Simulation summary

At the r²SCAN level, the (001) surface of V3WCr (C2/m) (17.5 Å film) shows a density of states within about 0.2 eV of the Fermi level of 0.959 states/eV per atom.